First-principles data

When a sheet of SbVC2 (-1.2% biaxial strain in its plane) is calculated with r2SCAN, the E_strain is 5.437 meV atom⁻¹ and the avg. in-plane σ2D (tension > 0) is -3.086 N/m.
We ran r2SCAN on an ultrathin sheet of TiSeTe (remark: doubtful) and found that its E_vac − E_VBM is 5.5 eV.
We ran PBE on an ultrathin sheet of Bi₂Te₂S (εxx = +3.6%, other strain components zero, x ∥ shortest lattice vector) (remark: without LO-TO splitting) and found that its highest-frequency Γ mode without LO–TO splitting is 210 cm^-1.
We ran PBEsol on Al₃InO₆ (space group Cm, monoclinic) (at the lattice parameters of InGa₃O₆) and found that its average electron effective mass is 0.28 m0.